Calculated properties

rev-vdW-DF2 gives the dissociation of adsorbed CF3C(O)O into adsorbed CF2C(O)O and F on Rh(100) (remark: this method missed its lab check) an Ea from the adsorbed reactant of 1.17 eV.
optB88-vdW//rev-vdW-DF2 gives the reaction Ru(cod)(CO)3* → Ru(cod)(CO)2* + CO* on Ru(0001) precovered with 10.1 H per nm² (1.59 nm² cell, cod: 1,5-cyclooctadiene) (remark: the same calculation in rev-vdW-DF2 missed its lab check on clean surfaces' barriers; a bond is so stretched that an adsorbate may be little more than its pieces; a ligand is bound by another atom than usual; the search may have missed a lower arrangement of the layer) an Ea from the adsorbed reactant of 0.03 eV.
optB88-vdW//rev-vdW-DF2 gives the dissociation of adsorbed CH3CH2OH into adsorbed CH3CH2O and H on PF3-precovered Mo(110) (3.6 PF3 per nm²) (supercell area of 1.12 nm²) (remark: the same calculation in rev-vdW-DF2 missed its lab check on clean surfaces' barriers) an Ea from the adsorbed reactant of 0.37 eV, a reverse reaction barrier with respect to separately adsorbed products of 1.70 eV and a ΔETS relative to the clean surface (gas-phase reference for both) of -0.33 eV.
optB88-vdW//rev-vdW-DF2 predicts that the surface reaction H2O_ads → OH_ads + H_ads on Ir(111) with 7.8 × 10¹⁴ cm⁻² of preadsorbed Cl (supercell area of 1.03 nm²) (remark: the same calculation in rev-vdW-DF2 missed its lab check on clean surfaces' barriers; the layer rearranges into a higher form than its reference, and a lower one may exist; the search may have missed a lower arrangement of the layer) has an Ea from the adsorbed reactant of 1.54 eV, a reverse reaction barrier with respect to separately adsorbed products of 0.41 eV, an apparent activation barrier, referenced to the gas-phase reactant of 0.67 eV and a ΔETS relative to the clean surface (gas-phase reference for both) of 0.39 eV.